{"formula": "Zr at the Σ19 (116)[1-10] symmetric tilt grain boundary in bcc Mo", "case": "substituting on the most open Mo site, one solute atom per 0.61 nm²", "xc": "r2SCAN", "remark": "this method missed its lab check", "E_seg vs. substitutional solute in bulk Mo (E_seg < 0: segregation favored) [eV]": -1.38}